DFT results

With HSE06 on r2SCAN+rVV10 geometries, we obtain for the 180° (010) wall between ferroelectric domains of Pca21 orthorhombic HfO2 (wall model: tetragonal pattern reversed, polar layers in register (local Pbca symmetry), ε_biaxial = +2% across the polar axis) (remark: not checked against measurements) a wall energy of 34 mJ/m².
Calculations on the 180° domain boundary on (21-30) in wurtzite AgI (kinked IDB*, kink spacing 2½ cells, migrating by kink motion, +3% biaxial strain perpendicular to the polar axis) with HSE06 on r2SCAN+rVV10 geometries (remark: not checked against measurements; the functionals may have ended in unlike forms of the wall) yield a wall energy of 75.2 mJ/m².
Calculations on the 180° domain wall on (010) in polar orthorhombic (Pca21) ZrO2 (with the tetragonal pattern reversed and the polar layers in register, which is locally Pbca) with RPA@r2SCAN on r2SCAN+rVV10 geometries (remark: not checked against measurements; in a short cell, with convergence untested) yield a wall energy of -24 mJ/m² and a barrier for the whole wall to move one step (with oxygen staying in its cation tetrahedron) of 472.0 mJ/m².
Calculations on the 180° domain boundary on (21-30) in wurtzite CuBr (IDB* structure, kink-kink separation 2.5 cells, kink-mediated wall motion using the existing kinks) with HSE06 on r2SCAN+rVV10 geometries (remark: not checked against measurements; the cell's two walls may interact; the functionals may have ended in unlike forms of the wall) yield a wall energy of 185.4 mJ/m².
Calculations on the 180° (010) wall between ferroelectric domains of Pca21 orthorhombic Hf0.929Si0.071O2 (inverted tetragonal order, polar layers lined up across the wall, wall region of Pbca type, single disorder realization, 168 sites) with PBEsol on r2SCAN+rVV10 geometries (remark: not checked against measurements) yield a wall energy of 7 mJ/m².
With PBEsol on r2SCAN+rVV10 geometries, we obtain for the 180° (010) wall between ferroelectric domains of Pca21 orthorhombic Zr0.875Ti0.125O2 (inverted tetragonal order, polar layers lined up across the wall, wall region of Pbca type, single disorder realization, 168 sites) (remark: not checked against measurements) a wall energy of 1 mJ/m² and a mean barrier for the wall to move one step, held flat (with oxygen crossing the cation plane) of 170 mJ/m².
Calculations on the 180° domain wall on (010) in polar orthorhombic (Pca21) Hf0.5Zr0.5O2 (with the tetragonal pattern kept and the polar layers shifted by half a cell, cations ordered in planes that alternate along a) with HSE06 on r2SCAN+rVV10 geometries (remark: not checked against measurements) yield a wall energy of 301.6 mJ/m² and a barrier for the whole wall to move one step (with oxygen staying in its cation tetrahedron) of 81.2 mJ/m².